Computed values

crystal, symmetry, system, theory, mean atomic volume [Å^3/atom]
GaB5N5P, P3m1, ε_biax = +2.4% in the (0001) plane, GGA-PBE, 8.1